Simulation summary

Formula	Symmetry	System	Theory	Remark	Result
the gas-phase dissociative electron attachment e⁻ + LaH(OMe)2 → La(OMe)2⁻ + H	-	-	ωB97M-V//ωB97X-D3(BJ)	not checked against measurements	thermodynamic threshold (T = 0 K) 2.26 eV
gaseous InMe2(SiCl3)	-	name: dimethyl(trichlorosilyl)indium	ωB97M-V//ωB97X-D3(BJ)	-	Cl 3p component of the MO emptied upon vertical ionization 31 %; C 2p component of the MO emptied upon vertical ionization 18 %; Si 3p component of the MO emptied upon vertical ionization 17 %; In 5p component of the MO emptied upon vertical ionization 16 %; Si 3s component of the MO emptied upon vertical ionization 9 %; portion of the vertically ionised orbital falling outside the shells occupied in the free atoms 6 %
AlHCl₂(ads) → AlHCl(ads) + Cl(ads) on Al-terminated Al₃Ti(110)	-	-	RPBE//rev-vdW-DF2	-	activation energy (Ea) relative to the adsorbed reactant state 0.30 eV; transition-state energy relative to the gas-phase reactant -0.97 eV
HCl* + O* → OH* + Cl* on an Al/Ni-terminated NiAl(110) slab	-	-	RPBE//rev-vdW-DF2	not checked against measurements	reaction energy E_rxn, non-interacting separate adsorbates -0.48 eV
clean iridium (111) surface	-	ordered monolayer of the thiol C18H38S (R-SH → RS* + ½ H2, R = octadecyl), molecular coverage 4.49 nm⁻², 2 per periodic cell	BEEF-vdW on rev-vdW-DF2 geometries	this kind of calculation missed its lab check; such changes were mostly too negative	work function change upon coating -1.95 eV
gas-phase reaction BF(OH)2 → BF(OH) + OH	-	-	a collision-limit estimate on ωB97M-V//PBE0-D3(BJ)	not checked against measurements	log10 k∞ (s⁻¹), upper bound, 200 °C -50.2; log10 k∞ (s⁻¹), upper bound, 300 °C -38.2; log10 k∞ (s⁻¹), upper bound, 400 °C -29.8
the gas-phase abstraction WF6 + CH3 → WF5 + CH3F	-	-	transition-state theory with Eckart tunneling on ωB97M-V//ωB97X-D3(BJ)	not checked against measurements; strong spin-orbit coupling is left out	log10 of the high-pressure-limit rate constant (cm³ molecule⁻¹ s⁻¹) at 100 °C -21.1; log10 of the high-pressure-limit rate constant (cm³ molecule⁻¹ s⁻¹) at 200 °C -19.1; log10 of the high-pressure-limit rate constant (cm³ molecule⁻¹ s⁻¹) at 300 °C -17.7; log10 of the high-pressure-limit rate constant (cm³ molecule⁻¹ s⁻¹) at 400 °C -16.7
H₂S/fluorinated m-ZrO₂(1̄11) (18.0 F nm⁻²)	-	adsorbed as the whole molecule, 0.75 per square nanometre	r2SCAN+rVV10	the surface is metastable, as it has a lower form; a bond of the surface opens	slab deformation energy 0.35 eV; adsorbate distortion energy 0.00 eV; interaction energy of the deformed adsorbate and surface -0.99 eV; E_ads,nl (nonlocal dispersion part of the adsorption energy) -0.19 eV; ΔE_ZPE on adsorption 0.10 eV; top harmonic vibrational wavenumber of the adsorbate 2699 cm^-1
an O vacancy near the interface of amorphous Al2O3 on amorphous SiO2	-	0.6 Å into the amorphous Al2O3 from interface 1, total charge 0, reaction: the O vacancy + H2 → 2 H on its cations	HISS + transition-state theory with a kT/h prefactor	one path at one site in one model; not checked against measurements	log10 of the ZPE-corrected forward rate constant in s⁻¹ at 125 °C 2.6; log10 of the ZPE-corrected forward rate constant in s⁻¹ at 400 °C 7.0; log10(k_rev/s⁻¹) with zero-point energy correction at 125 °C -11.7; log10(k_rev/s⁻¹) with zero-point energy correction at 400 °C -1.4
pristine Ru(0001)	-	reaction Ta(NMe2)5 → Ta(NMe2)4* + NMe2* (Ta(NMe2)5 = pentakis(dimethylamido)tantalum), 1.01 nm² surface unit cell, gas-phase pressure of 10 Pa	transition-state theory on optB88-vdW//r2SCAN+rVV10	r2SCAN+rVV10 missed its lab check on sticking probabilities; crowded by its periodic images	Arrhenius activation energy for reaction from the adsorbed state (250 °C) 0.04 eV; log10(k/s⁻¹) from the adsorbed state at 250 °C 12.2; log10 of the backward rate constant (s⁻¹) at 250 °C 2.7; log10 of the reactive sticking coefficient at 250 °C 0.0
Zn/Si co-substituted wurtzite AlN with cation-site fractions of 8.33% Zn and 8.33% Si	-	(0001)-oriented film at +1% epitaxial strain, biaxial, one Al₄₀Zn₄Si₄N₄₈ special quasirandom structure, uniform switching through the hexagonal layered (h-BN-type) phase	r²SCAN	the same calculation in r2SCAN+rVV10 missed its lab check; real films switch at far lower fields	intrinsic switching field from the maximum slope of the energy path, forward 35.7 MV/cm; Ec (intrinsic, max. path slope, backward) 36.2 MV/cm
diamond cubic Si	Fd-3m	Al on Si's site next to interstitial Co, charge 0, spin 1, about C3v symmetry, nucleus: Al with 4 Si at 2.38 to 2.47 Å and 1 Co at 2.42 Å, part of the defect, 2.42 Å from the atom with the most spin	HSE06	the isotropic part lacks core polarization	isotropic ²⁷Al HFCC 2.38 MHz; ²⁷Al dipolar hyperfine coupling b (A∥ = a_iso + 2b) -1.16 MHz
hexagonal molybdenum phosphide (MoP)	P6̄m2	freestanding 0.48-nm-diameter nanowire oriented along the [21̄1̄0] direction, 4 atoms per unit cell, composition Mo₂P₂	r²SCAN	not checked against measurements	energy ΔE above the bulk crystalline phase (T = 0 K) 1.713 eV/atom; excess energy per unit nominal surface area at 0 K 2.27 J/m²
gaseous LuH2	-	name: lutetium dihydride	ωB97M-V//ωB97X-D3(BJ)	-	cation relaxation energy (E_relaxed − E_neutral geometry) -0.10 eV; change in anion energy upon geometry optimization from the neutral structure -0.07 eV
a free-standing (111) film of 5 cation layers cut from non-polar orthorhombic (Pbcn) Hf0.5Zr0.5O2	-	indexed on a 4.9 × 5.7 × 5.2 Å cell, Hf and Zr in alternate planes, at +1.5% biaxial strain, bare	r2SCAN+rVV10	not checked against measurements; the k-mesh can miss a band edge	IP (surface with the higher vacuum level) 6.94 eV; lower of the two faces' vacuum levels minus the valence band edge energy 6.83 eV; electron affinity χ on the side with the higher vacuum level 2.72 eV; electron affinity (E_vac − EC), lower-E_vac surface 2.60 eV; theoretical bandgap energy (counting any surface states) 4.22 eV
an adlayer of CH3 on N/Ti-terminated TiN(100)	-	1.07 nm² cell	r2SCAN+rVV10//rev-vdW-DF2	not checked against measurements	E_ads per adsorbate at 0.9 nm⁻² (average, negative = bound) -1.85 eV; E_ads per adsorbate at 2.8 nm⁻² (average, negative = bound) -1.84 eV; E_ads per adsorbate at 5.6 nm⁻² (average, negative = bound) -1.79 eV; E_ads per adsorbate at 6.5 nm⁻² (average, negative = bound) -1.75 eV; E_ads per adsorbate at 7.5 nm⁻² (average, negative = bound) -1.68 eV; E_ads per adsorbate at 8.4 nm⁻² (average, negative = bound) -1.59 eV
amorphous oxide of In and Ga in the atomic ratio 1:5	-	Ga atom (neighbours O at 1.84, 1.87, 1.90 and 1.98 Å; nearest metal In at 2.96 Å; 4.84 Å from the defect) at an O vacancy holding one H (charge 0; as H on metal; the missing O was bonded to 3 Ga; nearest metals Ga at 1.6 Å, Ga at 1.9 Å, Ga at 2.3 Å, Ga at 3.4 Å and Ga at 3.6 Å)	r²SCAN	not checked against measurements; a learned potential made the glass; this method's Ga and In couplings were 30 to 70% too small in two measured radicals; the isotropic part lacks core polarization; this form is never the stable one in HSE06	isotropic hyperfine parameter for ⁶⁹Ga 89.0 MHz; ⁶⁹Ga principal HFCC (smallest in magnitude) 82.0 MHz; gallium-69 principal hyperfine parameter A of intermediate magnitude 83.0 MHz; gallium-69 principal hyperfine parameter A of largest magnitude 103 MHz
AlI adsorbed on Al/Co-terminated CoAl(110)	-	-	optB88-vdW//rev-vdW-DF2	the same calculation in rev-vdW-DF2 missed its lab check	adsorbate binding energy (negative = attractive) -3.01 eV; reaction energy of formation from solid aluminum, gaseous HI and gaseous H₂ -2.69 eV
an isolated pair of neutral O and Hg atoms	-	lowest electronic state found, head-on collision, by centre-of-mass energy	scalar-relativistic MP2	not checked against measurements	r_min(E = 1 eV) 1.611 Å; r_min(E = 3 eV) 1.509 Å; r_min(E = 10 eV) 1.346 Å; r_min(E = 30 eV) 1.158 Å; r_min(E = 100 eV) 0.923 Å; r_min(E = 300 eV) 0.707 Å
a 6-atom Co cluster on bare MgO(100)	-	lowest form found, unreacted with the surface	GGA-PBEsol	the same calculation in r2SCAN+rVV10 missed its lab check; a cluster changed between flat and heaped in this method; the flat form isn't level	island binding energy per atom with respect to well-separated adatoms (> 0 if bound) 2.15 eV; energy to remove one atom from the cluster as an isolated adatom 3.37 eV; energy per metal atom referenced to the bulk phase of the metal 2.12 eV; Eb = (E_slab + n E_atom − E_cluster/slab)/n 3.70 eV; energy cost of dividing into two surface-bound clusters with 4 and 2 atoms 3.41 eV; energy cost of dividing into two surface-bound clusters with 3 and 3 atoms 3.69 eV
SiClI₃* -> SiClI₂* + I* on RhSi(011) with the MnP structure, Si-terminated, in the b < a < c setting	-	-	rev-vdW-DF2	a reactant or product has no intact minimum; further bonds break past the saddle	Si–I distance in the transition state, breaking bond 2.68 Å; magnitude of the imaginary vibrational wavenumber at the saddle point, slab kept rigid 13 cm^-1; net Bader charge of the adsorbate at the transition state -0.11 e; ZPE(TS) − ZPE(reactant state) -0.01 eV
free-standing (101) slab of tetragonal (P42/nmc) Hf₀.₅Zr₀.₅O₂ with 6 cation layers	-	indexed on a 3.6 × 3.6 × 5.2 Å cell, Hf and Zr in alternate planes, bare, doped with 1 La for Hf and 1 interstitial H per 45 Å² cell, dopants in the outermost cation layer	r2SCAN on r2SCAN+rVV10 geometries	the same calculation in r2SCAN+rVV10 missed its lab check; the doped film is only metastable with the dopants in the middle	La segregation energy with respect to the middle of the slab (negative values favour segregation) -2.576 eV per La
He–Zn pair (neutral atoms, isolated)	-	collision: head-on, energy: CM frame, electronic state: lowest found	scalar-relativistic MP2	not checked against measurements	r_min(E = 1000 eV) 0.2253 Å; r_min(E = 3000 eV) 0.126 Å
atomic Pt adsorbed on Si-terminated PtSi(011) (axes b < a < c)	-	A = 1.58 nm²	optB88-vdW//rev-vdW-DF2	not checked against measurements; the surface itself rearranges; at best metastable in rev-vdW-DF2; lies above a mixture of thinner and denser layers in rev-vdW-DF2; may be far too high, as forms that rebuild the surface were set aside	mean formation energy per adsorbate at 13.3 per nm², against Pt(s) 0.02 eV; mean formation energy per adsorbate at 15.2 per nm², against Pt(s) 0.00 eV; mean formation energy per adsorbate at 15.8 per nm², against Pt(s) 0.01 eV
amorphous TiO2 with 4.1 OH per nm²	-	reaction [C4H9S]* + Ru(tmm)(CO)3 → [C4H9S]Ru(tmm)(CO)2* + CO (Ru(tmm)(CO)3 = tricarbonyl(trimethylenemethane)ruthenium) at a full inhibitor layer of butanethiol (bound by BuSH + OH* → C4H9S* + H2O; 2.7 per nm²), 1.46 nm² cell, gas at 10 Pa	transition-state theory on rev-vdW-DF2//r2SCAN+rVV10	not checked against measurements; from a constrained structure, not a true saddle; one patch of a glass that a learned potential made; with estimated vibrations	log10 of the net rate per site in s⁻¹ at 150 °C, for this reaction in the absence of competing ones -10.9; log10 of the net rate per site in s⁻¹ at 250 °C, for this reaction in the absence of competing ones -9.0; log10 of the net rate per site in s⁻¹ at 350 °C, for this reaction in the absence of competing ones -7.7
amorphous HfO₂ on an amorphous Al₂O₃ substrate	-	O atom (bonded to 1 Al at 1.84 Å and 2 Hf at 2.08 to 2.12 Å; 2.8 Å from the defect's centre; 1.7 Å into the amorphous HfO2 from the interface) at an O vacancy (charge +1; spin moment 1 μB; 3.1 Å into the amorphous HfO2 from the interface) in a stack	HSE06 ΔSCF	atoms' shifts narrowly missed their lab check; one small model of the interface; the mean of any spin-split line	O 1s binding energy shift with respect to the same atom without the defect 0.26 eV
single Ru adatom on 1 ML pseudomorphic Ni/Co(0001)	-	-	r2SCAN+rVV10	this method missed its lab check on metal adatoms; the added element's arrangement is assumed	adsorption energy relative to the free atom (negative = bound) -4.395 eV
SiCl3OC(CH3)(CHC(CH3)(O)) adsorbed on Co/Si-terminated CoSi(100)	-	-	rev-vdW-DF2	a lower, chelated state may have been missed	shortest O–Si bond length between adsorbate and surface 1.81 Å; shortest C–Co bond length between adsorbate and surface 2.02 Å; shortest Cl–Co bond length between adsorbate and surface 2.42 Å; maximum C–C bond distance in the adsorbate 1.51 Å; longest carbon-oxygen bond length in the adsorbate 1.43 Å; O–Si bond length in the adsorbate 1.60 Å
gas-phase dissociation EtSH⁺ → C2H5⁺ + SH	-	parent molecule: ethanethiol	ωB97M-V//ωB97X-D3(BJ)	not checked against measurements	dissociation energy (T = 0 K) 1.96 eV
gas-phase reaction AsH2(hmds) → AsH + SiMe3(NHSiMe3)	-	hmds: bis(trimethylsilyl)amido	transition-state theory on r2SCAN-D4//PBE0-D3(BJ)	not checked against measurements; the products need a change of spin	log10 k∞ (s⁻¹) at 200 °C -5.7; log10 k∞ (s⁻¹) at 300 °C -2.4; log10 k∞ (s⁻¹) at 400 °C 0.0
4H-silicon carbide	P6₃mc	nitrogen at an interstitial site, at the energy minimum of the migration path	HSE06	a rival form or path lies close; not checked against measurements	relaxation volume of the defect with charge 0 11.3 Å3
loss of I⁻ from CHFI₂ on gas-phase electron attachment to leave neutral CHFI	-	-	B2GP-PLYP-D3(BJ)//ωB97X-D3(BJ)	not checked against measurements	thermodynamic threshold (T = 0 K) -0.86 eV